Computed values

With optB88-vdW, we obtain for TiCuAg (P63/mmc) a formation energy per atom of 0.0 eV per atom.
With GW (G0W0 from PBE), we obtain for InSc3N4 (I4/mmm, No. 139) (external pressure of 3 GPa) a calculated electronic band gap of 1.6 eV.
Calculations on GaBiF6 (R-3, No. 148) with GAM (remark: doubtful: it includes the strain energy of another functional's geometry) yield a formation energy per atom of -2.7 eV per atom.
With hybrid DFT (HSE06), we obtain for gamma''-Ni3Nb (I4/mmm, No. 139) (+2% axial strain along [001] at fixed cross-section) a calculated electronic band gap of 0.0 eV.
With DFT (r2SCAN), we obtain for SrPtP (P-6m2) a ρλ perpendicular to the c-axis of 11.02 10⁻¹⁶ Ω m² and a ρλ along the c-axis of 81.38 10⁻¹⁶ Ω m².
Calculations on Sc3Na2RbTe6 (Cm, No. 8) with DFT (r2SCAN) (remark: without LO-TO splitting) yield a highest phonon wavenumber at q = 0 (without LO–TO splitting) of 248 cm-1.
With DFT (r2SCAN), we obtain for Cr3Ge (Pm-3n, No. 223) (under biaxial strain of -1.5% in the (111) plane) a volume per atom of 12 Å³/atom.
Calculations on In2Sc2YN5 (R-3m, No. 166) (under biaxial strain of -1.5% in the (0001) plane) with DFT (r2SCAN) yield a lowest zone-center optical phonon frequency (negative if imaginary) of 83.95 cm-1, a Tr(κL)/3 at room temperature of 12.36 W/m-K, a phonon thermal conductivity κph in the plane normal to c at room temperature of 14.59 W/m-K, a c-axis phonon thermal conductivity κph at room temperature of 7.920 W/m-K and a mean κ_lat of the monoisotopic crystal at room temperature of 12.38 W/m-K.
With hybrid DFT (HSE06), we obtain for Ru5WN3 (P3m1, No. 156) a calculated electronic band gap of 0.0 eV.
With RS-DDH, we obtain for Cd3MgTe4 (P3m1, No. 156) (-1% uniaxial deformation along [1-100]) a calculated Eg (direct) of 1.887 eV.
Calculations on MgCdZn2O4 (I-42m) with DD-PBE0 yield a calculated electronic band gap of 2.6 eV.
Calculations on Nb2TiCN2 (P-3m1, No. 164) with DFT (PBEsol) yield a formation energy per atom of -1.2 eV per atom.
Calculations on ZnHg2MgTe4 (Pmm2, No. 25) with DFT (PBEsol) yield a lowest zone-center optical phonon frequency (negative if imaginary) of 23.71 cm-1.
With DFT (PBEsol), we obtain for SrNiGeZn2 (Cmcm, No. 63) (remark: without LO-TO splitting) a highest phonon wavenumber at q = 0 (without LO–TO splitting) of 259 cm-1.
With DFT (r2SCAN), we obtain for GaHf2Sb3 (P-4m2, No. 115) (in the Hf2SnSb3 lattice) an average nearest-neighbor distance ⟨dNN⟩ of 2.988 Å and a mean distance between the gallium site and the 8 closest atoms of 2.958 Å.
Calculations on RuLiP2O6 (R3, No. 146) with DFT (PBEsol) yield a net spin moment of 0.1 Bohr magnetons per atom.